Simulation summary

LDA gives Ti$_{2}$PdAu [Fm$\bar{3}$m] (on the lattice of Sc2PdAu) a density of states within about 0.2 eV of the Fermi level of 1.925 states/eV per atom, a mean Fermi velocity of 2.312 10⁵ m/s and a largest spin moment on one atom of 0.000 μB. LDA predicts that Au$_{2}$Al [Cmc2$_{1}$] has a density of states within about 0.2 eV of the Fermi level of 0.271 states/eV per atom. HSE12s predicts that Ta [Im-3m] has a density of states within about 0.2 eV of the Fermi level of 1.101 states/eV per atom and a mean Fermi velocity of 6.844 10⁵ m/s. LDA gives In$_{2}$Al$_{2}$N$_{3}$Sb [Cm] a density of states within about 0.2 eV of the Fermi level of 0.210 states/eV per atom. LDA predicts that Ru$_{2}$Ni [P$\bar{3}$m1] (+2.4% biaxial strain in the (0001) plane, other dimensions held) has a density of states within about 0.2 eV of the Fermi level of 1.468 states/eV per atom and a mean Fermi velocity of 3.459 10⁵ m/s. PBEsol+SOC gives PdPt5Cu2 [I4/mmm] a density of states within about 0.2 eV of the Fermi level of 0.950 states/eV per atom. LDA predicts that BaIrNiZn [R3m] has a density of states within about 0.2 eV of the Fermi level of 0.542 states/eV per atom and a mean Fermi velocity of 3.681 10⁵ m/s. HISS gives Zr$_{2}$ZnN [Cmcm] a density of states within about 0.2 eV of the Fermi level of 0.310 states/eV per atom. optB86b-vdW predicts that YCo$_{2}$Zn [R3m] has a density of states within about 0.2 eV of the Fermi level of 1.069 states/eV per atom, a mean Fermi velocity of 2.176 10⁵ m/s, a spin polarisation near the Fermi level of -38.07 % and a largest spin moment on one atom of 1.172 μB. r2SCAN predicts that AsTe2 [P-3m1] has a density of states within about 0.2 eV of the Fermi level of 0.619 states/eV per atom, a mean Fermi velocity of 9.881 10⁵ m/s, a Drude plasma energy (mean over directions) of 9.251 eV, a Drude plasma energy (in the basal plane) of 8.838 eV, a Drude plasma energy (along c) of 10.03 eV and a resistivity times mean free path, ρλ (mean over directions) of 7.311 10⁻¹⁶ Ω m². AM05 gives CaCdAl$_{4}$ [F$\bar{4}$3m] a density of states within about 0.2 eV of the Fermi level of 0.493 states/eV per atom. LDA gives ZrNi$_{2}$Cu$_{3}$ [P6/mmm] a density of states within about 0.2 eV of the Fermi level of 0.532 states/eV per atom. AM05 gives CaGa$_{2}$Si$_{2}$ [P$\bar{3}$m1] (on the lattice of LaGa2Si2) a density of states within about 0.2 eV of the Fermi level of 0.327 states/eV per atom. PBEsol+SOC predicts that BaN$_{2}$ [C2/c] has a density of states within about 0.2 eV of the Fermi level of 0.480 states/eV per atom. MS2 predicts that TiCd$_{2}$ [P6/mmm] has a density of states within about 0.2 eV of the Fermi level of 0.962 states/eV per atom, a mean Fermi velocity of 2.797 10⁵ m/s, a spin polarisation near the Fermi level of 15.99 % and a largest spin moment on one atom of 0.653 μB. r²SCAN+SOC predicts that MgCu$_{2}$ZnGa$_{2}$ [P$\bar{3}$m1] has a density of states within about 0.2 eV of the Fermi level of 0.254 states/eV per atom. LDA (VWN) predicts that Ag$_{4}$CuIn [P3m1] has a density of states within about 0.2 eV of the Fermi level of 0.269 states/eV per atom. HSE06 predicts that YZrIr$_{2}$Al [I$\bar{4}$m2] (-1.2% uniaxial strain along [001]) has a density of states within about 0.2 eV of the Fermi level of 0.607 states/eV per atom, an energy relative to the unstrained cell of 1.369 meV/atom and a uniaxial stress, positive in tension of -1.735 GPa. LDA predicts that Ni$_{4}$Au [R$\bar{3}$m] (at 6 GPa) has a density of states within about 0.2 eV of the Fermi level of 1.602 states/eV per atom, a spin polarisation near the Fermi level of -75.20 % and a largest spin moment on one atom of 0.621 μB. rVV10 gives Ta$_{2}$CdCl$_{6}$ [C2/m] (on the lattice of V2CdCl6) a density of states within about 0.2 eV of the Fermi level of 0.346 states/eV per atom. HISS gives AuSnSb$_{2}$ [Cmmm] a density of states within about 0.2 eV of the Fermi level of 0.395 states/eV per atom and a mean Fermi velocity of 10.23 10⁵ m/s. r²SCAN+rVV10 predicts that TiSTe [P$\bar{6}$m2] has a density of states within about 0.2 eV of the Fermi level of 0.635 states/eV per atom, a spin polarisation near the Fermi level of 23.89 % and a largest spin moment on one atom of 0.105 μB. HSE06 predicts that VRuCoSi$_{3}$ [R3m] (+2% biaxial strain in the (0001) plane, other dimensions held) has a density of states within about 0.2 eV of the Fermi level of 0.400 states/eV per atom, an energy relative to the unstrained cell of 14.82 meV/atom and a mean in-plane stress, positive in tension of 8.168 GPa. WC predicts that Ir$_{4}$Ni [R$\bar{3}$m] (-3% biaxial strain in the (0001) plane) has a density of states within about 0.2 eV of the Fermi level of 1.145 states/eV per atom.